Compound & System & Method & Remark & ΔBE(Zr 3d5/2) vs. the substrate peak [eV] \\
\hline
bare monoclinic ZrO2(001) & surface Zr atom (bonded to 5 O, and to S of the adsorbate; 0.8 Å below the adsorbate-free surface's top heavy atom) beside reacted EtSH (split into C2H5S (on Zr) and H (on O)), coverage 0.93 per nm² & HSE06 ΔSCF on r2SCAN+rVV10 geometries & its lab check passed, but had no case like this; the surface is metastable, as it has a lower form; other products may be lower; less sure for a transition metal in a compound & -0.23 \\